Crystal	Case	Functional	Remark	Energy cost of removing a neutral oxygen atom with all atomic positions fixed [eV]
hydroxylated monoclinic HfO2(001), with 7.6 bridging OH per nm²	recoil ejection of O from the surface, kick along the outward normal to the O atom, which has 3 O-Hf bonds to the surface and lies 2.22 Å below the highest atom, 1.06 nm² cell at 0 K	r2SCAN+rVV10 on r2SCAN geometries	not checked against measurements	10.01